Calculated properties

Nb3B2 (P4/mbm), interstitial N atom (N_i)
functional: r²SCAN
remark: sensitive to the k-mesh
binding energy Eb of one inserted N atom: 0.17 eV

Na2CdGe2Se6 (Cc), interstitial N atom (N_i)
functional: r2SCAN+rVV10
remark: with the framework broken
binding energy Eb of one inserted N atom: -2.06 eV

ordered Hf0.8Ti0.2N (R-3m), N self-interstitial (N_i)
functional: r²SCAN
binding energy Eb of one inserted N atom: -2.53 eV
V(host + one N atom) − V(host): 13.3 Å3
change in total magnetic moment of the cell on adding one N atom: 0.00 μB

Y4Si3 (I-43d), interstitial N atom (N_i)
functional: LDA
binding energy Eb of one inserted N atom: 1.51 eV
V(host + one N atom) − V(host): 5.0 Å3
change in total magnetic moment of the cell on adding one N atom: 0.00 μB